[r2SCAN molecular dynamics] rearranged form of fluorinated β-Ga2O3(010), with terminal F and bridging F, recoil ejection of F from the surface, kick along the outward normal to the F atom, which has 2 F-Ga bonds to the surface and lies 0.31 Å below the highest atom, 1.37 nm² cell at 0 K, one trajectory after a recoil of 6.866 eV: sphere-integrated magnetic moment on the F after 6.65 fs = 0.00 μB, sphere-integrated magnetic moment on the F after 14.44 fs = 0.00 μB, sphere-integrated magnetic moment on the F after 22.54 fs = 0.00 μB, sphere-integrated magnetic moment on the F after 35.24 fs = 0.47 μB, sphere-integrated magnetic moment on the F after 51.75 fs = 0.62 μB, sphere-integrated magnetic moment on the F after 69.75 fs = 0.69 μB
[RPBE on rescaled r2SCAN geometries] PtAl (P213), free-standing [100] nanowire (d = 2.1 nm), 116 atoms per repeat, as Al58Pt58, 300 K, current along the wire (remark: not checked against measurements; the k-mesh may miscount a channel): conductance in the ballistic limit = 7.76 G₀, ballistic conductance per unit cross-sectional area = 0.170 ×10¹⁵ S/m², ballistic conductance per unit area normalised by its bulk value = 0.732, bulk-normalized conductivity (CRTA, same τ as bulk) = 0.236
[r2SCAN meta-GGA] amorphous In-Zn-O with In:Zn = 1:2, O atom (bonded to 1 In and 3 Zn; 2.92 Å from the defect) at an O vacancy holding one H (charge +1; as H on metal; the missing O was bonded to 4 Zn; nearest metals Zn at 1.9 Å, Zn at 1.9 Å, Zn at 2.0 Å, Zn at 2.5 Å and Zn at 3.5 Å) (remark: such values missed their lab check; a learned potential made the glass; the sign means little, as η is near 1): ¹⁷O C_Q = -1.69 MHz, EFG asymmetry parameter η = 0.96
[DD-r2SCAN] hexagonal gallium mononitride, pair made of a N vacancy and substitutional P on the N site (V_N–P_N), net spin 0 μB at charge +3 and 1 μB at charge +2 (remark: one charge is never the lowest (negative U); such values missed their lab check): emission FWHM at 0 K for electron capture in charge state +3 = 0.40 eV